DFT results

With r2SCAN+rVV10, we obtain for monoclinic C₇H₈Cl₃N (space group P2₁/c) a H–N nearest-neighbor distance of 1.06 Å, a C–H nearest-neighbor distance of 1.08 Å, a C–N nearest-neighbor distance of 1.35 Å, a C–Cl nearest-neighbor distance of 1.81 Å and a H–Cl nearest-neighbor distance of 2.00 Å.
Calculations on rhombohedral caesium uranyl nitrate (space group R3̄c) with r2SCAN meta-GGA yield an elastic shear modulus of 3.1 GPa, a Young's modulus of 8.5 GPa, a negative ratio of transverse to axial strain of 0.37, a crystal density of 3.70 g/cm^3, a bulk modulus of elasticity of 10.9 GPa and an A^U of 3.9.
Calculations on cubic UNpMnFe (space group F4̄3m) with r2SCAN meta-GGA yield an intensity reflection coefficient at 450 nm of 60 %, an intensity reflection coefficient at 550 nm of 65 %, an intensity reflection coefficient at 633 nm of 66 % and an intensity reflection coefficient at 650 nm of 65 %.
Calculations on tetragonal ThAgPO (space group P4/nmm) with r2SCAN meta-GGA yield an electron DOS mass mde of 0.25 m₀, a CB effective density of states at 300 K of 3.2e+18 cm⁻³, a gap to the next-higher conduction band of 0.75 eV, an effective mass (holes) of 0.26 m₀, a valence-band density-of-states effective mass of 0.54 m₀ and a NV (300 K) of 9.9e+18 cm⁻³.